r2SCAN+rVV10, for its lowest face gives B1 N1 (F$\bar{4}$3m) a surface energy of 3.25 J/m² and an ionisation energy of the face of 6.08 eV.
r2SCAN, for its lowest face gives C4 F1 Mo2 Na1 Ta2 (P4/nmm) a surface energy of 0.32 J/m² and a work function of 3.02 eV.
r2SCAN, for its lowest face predicts that N3 Sn1 Ti6 (Cmcm) has a surface energy of 1.49 J/m² and a work function of 3.72 eV.
r2SCAN, for its lowest face predicts that WC-type TaN has a surface energy of 3.08 J/m² and a work function of 5.48 eV. As measured, TaN (phase not stated) has a work function of 4.3 eV (film, approximate, gate metal).